First-principles data

According to r2SCAN, Ca3Si2O7 (space group Ima2) has an elastic stiffness C44 of 54.1 GPa, an elastic stiffness C55 of 43.6 GPa and an elastic stiffness C66 of 57.7 GPa.